DFT results

## Pd$_{2}$AgB (space group R3m)
PET-OMat-S (machine-learned potential) results
remark: without LO-TO splitting
ω$_{max}$(Γ): 483 cm-1

## ScInZr$_{2}$C$_{4}$ (space group Cmmm)
GGA-PBEsol results
remark: without LO-TO splitting
ω$_{max}$(Γ): 625 cm-1

## GePbC$_{3}$ (space group R$\bar{3}$m)
rev-vdW-DF2 results
remark: without LO-TO splitting
ω$_{max}$(Γ): 1060 cm-1

## Sc$_{6}$Al$_{2}$O (space group Fm$\bar{3}$m)
GGA-PBEsol results
remark: without LO-TO splitting
ω$_{max}$(Γ): 456 cm-1

## YAgZrS4 (space group Imma)
r²SCAN results
remark: without LO-TO splitting
ω$_{max}$(Γ): 342 cm-1

## W2Ti2S7Se (space group P3m1), +1.5% biaxial strain in the (0001) plane
r2SCAN+D3(BJ) results
remark: without LO-TO splitting
ω$_{max}$(Γ): 420 cm-1

## ReAlSi (space group P4/nmm)
r²SCAN results
remark: without LO-TO splitting
ω$_{max}$(Γ): 486 cm-1

## TaPt$_{2}$SSe$_{5}$ (space group P3m1), +0.8% biaxial strain parallel to (0001)
rVV10 results
remark: without LO-TO splitting
ω$_{max}$(Γ): 298 cm-1